DFT results

When a disordered solid solution of Ti5Si1.5Ga1.5 (space group P6_3/mcm, hexagonal) is calculated with r²SCAN, the average sphere-integrated spin moment magnitude per Ti atom is 0.18 μB. When a disordered solid solution of Ta2V0.333Mg0.667O6 (space group P4_2/mnm, tetragonal) is calculated with r2SCAN+U, the average sphere-integrated spin moment magnitude per V atom is 2.13 μB. We ran r²SCAN on a disordered solid solution of Fe(Sn1−xZrx)2 (x = 0.25) (space group I4/mcm, tetragonal) and found that its average sphere-integrated spin moment magnitude per Fe atom is 2.44 μB. When a random alloy of Ta0.722Cr0.278Si2 (space group P6222) is calculated with r²SCAN, the average sphere-integrated spin moment magnitude per Cr atom is 0.93 μB.